| Crystal | Space group | Method | Result |
|---|---|---|---|
| Mo6AlSn | Pm-3 | r2SCAN | closest Mo–Mo contact distance 2.45 Å; dNN(Mo–Al) 2.80 Å; dNN(Mo–Sn) 2.82 Å |
| CaZr4Ir5 | P4/mmm | r2SCAN | dNN(Zr–Ir) 2.72 Å; dNN(Ca–Ir) 3.15 Å |
| Na2TlCrBr6 | #146 | r2SCAN+U+rVV10 | dNN(Cr–Br) 2.53 Å; dNN(Na–Br) 2.87 Å; dNN(Tl–Br) 3.13 Å |
| Hf4FeN2 | #63 | r2SCAN | dNN(Hf–N) 2.22 Å; dNN(Hf–Fe) 2.53 Å |
| Y2Sn5 | #59 | r2SCAN | closest Sn–Sn contact distance 2.89 Å; dNN(Y–Sn) 3.16 Å |
| La3Rh4Sn4 | #217 | r2SCAN | dNN(Rh–Sn) 2.53 Å; dNN(La–Sn) 3.31 Å |
| PaBr11 | #2 | r2SCAN+rVV10 | closest Br–Br contact distance 2.44 Å; dNN(Pa–Br) 2.67 Å |
| Y6Ni2Sb | Immm | r2SCAN | closest Ni–Ni contact distance 2.53 Å; dNN(Y–Ni) 2.71 Å; dNN(Y–Sb) 3.05 Å |
| Ag2Zn4Ga | #12 | r2SCAN | dNN(Ag–Ga) 2.61 Å; closest Zn–Zn contact distance 2.63 Å |
| C21H17AsO | #4 | r2SCAN+rVV10 | dNN(C–H) 1.08 Å; closest C–C contact distance 1.35 Å; dNN(C–O) 1.35 Å; dNN(C–As) 1.94 Å |
| C24H32N2O4 | P-1 | r2SCAN+rVV10 | dNN(C–H) 1.08 Å; dNN(C–O) 1.23 Å; closest C–C contact distance 1.35 Å; dNN(C–N) 1.35 Å |
| KNd(CO3)2 | #31 | r2SCAN | dNN(C–O) 1.27 Å; dNN(Nd–O) 2.36 Å; dNN(K–O) 2.78 Å |
| Ba2Mg4Sn3Sb | #115 | r2SCAN | dNN(Mg–Sn) 2.80 Å; dNN(Mg–Sb) 2.93 Å; dNN(Ba–Mg) 3.78 Å |
| PrSiP3 | Pna21 | r2SCAN | dNN(Si–P) 2.19 Å; closest P–P contact distance 2.26 Å; dNN(Pr–P) 2.95 Å |
| Zr2Ge | #139 | r2SCAN | closest Zr–Zr contact distance 2.78 Å; dNN(Zr–Ge) 2.80 Å |
| Sc4Co3Zn | P4/mmm | r2SCAN | dNN(Sc–Co) 2.73 Å; dNN(Sc–Zn) 2.82 Å |
| Ba2Ga3Al4Sn | #115 | r2SCAN | dNN(Ga–Al) 2.61 Å; dNN(Al–Sn) 2.76 Å; dNN(Ba–Al) 3.55 Å |
| Zr5As3S | #193 | r2SCAN | dNN(Zr–S) 2.57 Å; dNN(Zr–As) 2.78 Å |
| SrPtP | #187 | r2SCAN | dNN(Pt–P) 2.36 Å; dNN(Sr–Pt) 3.28 Å |
| Sr2InReN4 | #2 | r2SCAN | dNN(Re–N) 1.79 Å; dNN(In–N) 2.27 Å; dNN(Sr–N) 2.57 Å |
| Y4Ge7 | #20 | r2SCAN | closest Ge–Ge contact distance 2.45 Å; dNN(Y–Ge) 2.97 Å |
| TiNbPdCu | P4mm | r2SCAN | dNN(Ti–Pd) 2.65 Å; dNN(Pd–Cu) 2.66 Å; dNN(Nb–Cu) 2.67 Å |
| NpCo2B6 | #71 | r2SCAN | closest B–B contact distance 1.70 Å; dNN(Co–B) 2.02 Å; dNN(Np–B) 2.69 Å |
| Mg2PdBi | #123 | r2SCAN | dNN(Mg–Pd) 2.76 Å; closest Bi–Bi contact distance 3.29 Å |
| Ba6AgAu5 | #71 | r2SCAN | dNN(Ba–Au) 3.44 Å; dNN(Ba–Ag) 3.49 Å |
| Rh3Zn5 | #139 | r2SCAN | dNN(Rh–Zn) 2.55 Å; closest Zn–Zn contact distance 2.61 Å |
| Y12Ni6Si | #204 | r2SCAN | closest Ni–Ni contact distance 2.36 Å; dNN(Y–Ni) 2.65 Å; dNN(Y–Si) 3.43 Å |
| eta-AuSn4 | #68 | r2SCAN | dNN(Au–Sn) 2.89 Å |
| Tl6RuF12 | P-1 | r2SCAN | dNN(Ru–F) 1.86 Å; dNN(Tl–F) 2.11 Å |
| Rb2PdSb2 | #63 | r2SCAN+rVV10 | dNN(Pd–Sb) 2.67 Å; dNN(Rb–Pd) 3.36 Å; dNN(Rb–Sb) 3.65 Å |
| PmCl3 | P63/mmc | r2SCAN+rVV10 | dNN(Pm–Cl) 2.74 Å |
| MnV3(PO4)4 | #6 | r2SCAN+U | dNN(P–O) 1.49 Å; dNN(V–O) 1.91 Å; dNN(Mn–O) 1.98 Å |